Simulation summary

Compound  Space group  Case  Theory  Remark  Result
silicon dangling bond back-bonded to three silicon atoms near the interface of HfO2 with Si(001)  -  0.7 Å into the Si from interface 2, the lower (001) face of Si against HfO2, total charge +1, reaction: Si-H + H on an anion → bare Si + H2  HSE06 hybrid DFT  one path at one site in one model; may include a change elsewhere in the stack; this method missed its lab check  energy of the initial state relative to the neutral dangling bond alone, H2 in the gas and a hole at the valence edge of Si -1.76 eV; energy of the transition state relative to the neutral dangling bond alone, H2 in the gas and a hole at the valence edge of Si 0.17 eV; energy of the final state relative to the neutral dangling bond alone, H2 in the gas and a hole at the valence edge of Si 0.06 eV
a-TiO2 with a surface OH coverage of 4.1 per nm²  -  reaction O-[C5H13O2Si]* + Hf(NMe2)4 → O-Hf(NMe2)3* + [C5H13O2Si]NMe2* (Hf(NMe2)4 = tetrakis(dimethylamido)hafnium) at a full inhibitor layer of trimethoxy(propyl)silane (bound by Si(nPr)(OMe)3 + H* → SiC5H13O2* + CH4O; 2.0 per nm²), less one molecule per cell,, 1.46 nm² supercell  r2SCAN+rVV10  an unconfirmed saddle; one patch of a glass that a learned potential made  Bader charge of the reacting O atom at the transition state -1.22 e; Bader charge of the reacting Si atom at the transition state 3.13 e; Bader charge of the reacting Hf atom at the transition state 2.50 e; Bader charge of the reacting N atom at the transition state -1.46 e
AlCl2F/CoAl(110) with mixed Al/Co termination  -  -  rev-vdW-DF2  this method missed its lab check on binding energies; some starts fell apart, so it may be short-lived  harmonic free energy of adsorption at 10 Pa (200 °C) -0.72 eV; harmonic free energy of adsorption at 10 Pa (300 °C) -0.46 eV; harmonic free energy of adsorption at 10 Pa (400 °C) -0.20 eV
non-crystalline InGaZnO4 formed by cooling at 270 kelvin per picosecond  -  In atom (neighbours O at 2.09, 2.11, 2.18, 2.20 and 2.31 Å; nearest metal Ga at 2.86 Å; 2.78 Å from the defect) at an O vacancy (charge +1; the missing O was bonded to 2 In, 1 Ga and 1 Zn; nearest metals In at 1.9 Å, Zn at 2.3 Å, In at 2.8 Å, Ga at 3.3 Å and Ga at 3.4 Å)  r2SCAN meta-GGA  a learned potential made the glass; it may ionize in a larger cell; this form is never the stable one in HSE06  net s spin on the atom (in its PAW sphere) 0.005 electrons; net p spin on the atom (in its PAW sphere) 0.000 electrons; net d spin on the atom (in its PAW sphere) 0.000 electrons
non-crystalline In–Ga–Zn oxide with [In]:[Ga]:[Zn] = 3:1:2  -  In atom (neighbours O at 2.08, 2.11, 2.13, 2.20 and 2.34 Å; H at 2.01 Å; nearest metal Zn at 3.12 Å; 2.01 Å from the defect) at an O vacancy holding two H (charge +1; as two H on metals; the missing O was bonded to 2 In, 1 Ga and 1 Zn; nearest metals In at 2.1 Å, In at 2.1 Å, Ga at 2.3 Å, Zn at 2.8 Å and Ga at 3.3 Å)  LAK on r2SCAN geometries  a learned potential made the glass; this form is never the stable one in HSE06  net s spin on the atom (in its PAW sphere) -0.002 electrons; net p spin on the atom (in its PAW sphere) -0.003 electrons; net d spin on the atom (in its PAW sphere) -0.001 electrons
solid Al(C7H13N)Cl2H (SMILES of C7H13N: C1CN2CCC1CC2)  -  molecular crystal, space group P21/c, hypothetical packing copied from the Ga analogue  PBE0-D4//rev-vdW-DF2  the same calculation in rev-vdW-DF2 missed its lab check on differences between like compounds; melting and decomposition are ignored; this method overstates metal-organics' vapor pressures, on average over tenfold  log10 of the vapor pressure in Pa (25 °C) -1.5; log10 of the vapor pressure in Pa (100 °C) 1.8; log10 of the vapor pressure in Pa (150 °C) 3.3; log10 of the vapor pressure in Pa (200 °C) 4.5; sublimation temperature at a vapor pressure of 1 Torr 383 K
isolated slab with 8 metal-atom layers built from bulk ferroelectric Pca21 ZrO2 in the (011) orientation  -  top and bottom surfaces each with 3 adsorbed H2O per 38 Å² cell, polar direction c  r2SCAN+rVV10  this method missed its lab check; includes the effect of the field from its faces' net charge; rough, as the bare film leaves this phase  energy change from the bare film (per H2O taken up, negative if favorable) -1.202 eV
B2 ZrRu  Pm-3m  -  RPBE + Boltzmann transport with electron-phonon scattering  the same calculation in r2SCAN missed its lab check  phonon-limited resistivity at 295 K 6.91 μΩ cm; electron mean free path at 295 K, as ρλ over the phonon-limited resistivity 25.9 nm
gaseous TaOCl3  -  name: trichlorooxotantalum  ωB97M-V//ωB97X-D3(BJ)  -  change in the cation's energy on relaxing from the neutral's geometry -0.62 eV; change in the anion's energy on relaxing from the neutral's geometry -0.46 eV
the gas-phase reaction SbH2(OEt) → SbH + EtOH  -  -  PBE0-D3(BJ)  not checked against measurements  reaction enthalpy at 298 K 94.4 kJ/mol; reaction entropy at 298 K and 1 bar 145 J/(mol K)
Si dangling bond (three O back bonds) near the interface of SiO2 with the polar faces of 4H-SiC  -  4.6 Å into the amorphous SiO2 from interface 1, the Si face, (0001), of 4H-SiC against SiO2, total charge 0, reaction: Si-H + NH3 → Si-NH2 + H2  r2SCAN+rVV10 + transition-state theory with a kT/h prefactor  one path at one site in one model; an end point may not be fully relaxed; not checked against measurements  log10 of the zero-point-corrected reverse rate per second (at 125 °C) -17.8; log10 of the zero-point-corrected reverse rate per second (at 400 °C) -5.0
tantalum at the Σ9 (114)[1-10] symmetric tilt grain boundary in bcc molybdenum  -  most favorable segregation site, 1 solute per 0.84 nm²  r2SCAN meta-GGA  -  shortest Ta-Mo distance from the solute 2.72 Å; Bader charge of the Ta solute 0.84 e; Voronoi volume of the Ta solute 19.7 Å³
SiH4 on clean Ru(10-10)  -  coverage 1.09 per nm², reacted: split into SiH (on Ru) and 3 × H (on Ru), 3 Si-H bonds opened  vdW-DF2  the same calculation in r2SCAN+rVV10 missed its lab check  reactive adsorption energy from the gas (negative if exothermic) -2.03 eV
c-silicon  -  substitutional Er, charge state -1, off-center Er, free-carrier scattering neglected, defect concentration 1×10²⁰ cm⁻³  r2SCAN + T-matrix and Boltzmann transport  this method missed its lab check on dopants that give free carriers; rough, as an atom is too loosely held to be harmonic  mean phonon-defect scattering rate from the force-constant change alone (1 THz) 1.2 ns⁻¹; mean phonon-defect scattering rate from the force-constant change alone (1.5 THz) 20 ns⁻¹; mean phonon-defect scattering rate from the force-constant change alone (2 THz) 330 ns⁻¹; mean phonon-defect scattering rate from the force-constant change alone (3 THz) 100 ns⁻¹; mean phonon-defect scattering rate from the force-constant change alone (4 THz) 200 ns⁻¹; mean phonon-defect scattering rate from the force-constant change alone (6 THz) 150 ns⁻¹
wurtzite-type AlN with Y substituting 8.33% of the cations in c-axis-oriented columns  -  supercell of Al44Y4N48, σij = 0 for all components  r2SCAN+rVV10  -  mean Bader charge of Al 2.50 e; mean Bader charge of Y 2.00 e; mean Bader charge of N -2.45 e
interstitial H in amorphous In-Ga-Zn oxide (In:Ga:Zn = 1:1:2)  -  Fermi level at the conduction band minimum, against ½H2  HSE06 (relaxed in HSE06)  a learned potential made the glass; not checked against measurements  standard deviation over samples of the formation energy at the most stable site (charge +1) 0.15 eV; standard deviation over samples of the formation energy at the most stable site (charge -1, counting only the hydride at -1) 0.22 eV
GaAs (F-43m) with Te on 3.7% of the As sites (8.1×10²⁰ cm⁻³)  -  periodic array of neutral dopants, at the undoped r2SCAN lattice, no spin-orbit coupling  HSE06 on r2SCAN geometries  not checked against measurements  number of free electrons per dopant 1; calculated band gap of the undoped host 1.318 eV
monoclinic hafnium oxide  P21/c, monoclinic  Be-on-Hf substitution, q = -2, Be displaced from the lattice site on relaxation, similar to a vacancy–interstitial complex  DFT (PBEsol)  -  distance from Be to O (the 4th nearest O among the neighbors of Be and of its starting site) 2.90 Å; stretching force constant between Be and O (the 4th nearest O among the neighbors of Be and of its starting site) -1.1 eV/Å²; distance from Be to O (the 5th nearest O among the neighbors of Be and of its starting site) 3.01 Å; stretching force constant between Be and O (the 5th nearest O among the neighbors of Be and of its starting site) -1.2 eV/Å²; distance from Be to O (the 6th nearest O among the neighbors of Be and of its starting site) 3.02 Å; stretching force constant between Be and O (the 6th nearest O among the neighbors of Be and of its starting site) -1.0 eV/Å²
polar dissociation of an isolated PtS2 molecule to PtS⁺ and S⁻ by electron impact  -  -  PBE0-D3(BJ)//ωB97X-D3(BJ)  not checked against measurements  thermochemical threshold energy at 0 K 10.60 eV
the gas-phase dissociative ionization e⁻ + InH3(OMe2) → InH3⁺ (as loosely held pieces) + Me2O + 2 e⁻  -  -  B2GP-PLYP-D3(BJ)//ωB97X-D3(BJ)  not checked against measurements  thermochemical threshold energy at 0 K 10.08 eV
gaseous P(tBu)Cl2  -  name: (tert-butyl)dichlorophosphine  ωB97M-V without VV10//ωB97X-D3(BJ)  not checked against measurements  mean static electronic polarizability 15.5 Å³
hydroxylated α-Al2O3(0001), with 15.3 bridging OH per nm²  -  reaction O-H* + O-TiCl3* → (O)2TiCl2* + HCl (later ligand exchange; following O-H* + TiCl4 → O-TiCl3* + HCl; the grafted Ti is bonded to one O and two OH of the surface), 1.37 nm² cell  ωB97M-V//r2SCAN+rVV10  r2SCAN+rVV10 missed its lab check on barriers  activation barrier 1.17 eV; reverse barrier (from the adsorbed products) 0.34 eV; overall barrier (largest rise from any state to a later one, desorption included) 1.29 eV
gaseous TeO2(OH)2⁻  -  doublet, anion of: dihydroxodioxotellurium  ωB97X-D3(BJ)  -  zero-point energy 0.865 eV; lowest harmonic wavenumber 80 cm-1; highest harmonic wavenumber 3842 cm-1
formation of the I⁺/SnF3⁻ ion pair in electron collisions with free SnF3I molecules  -  -  ωB97M-V//ωB97X-D3(BJ)  not checked against measurements  thermochemical threshold energy at 0 K 8.57 eV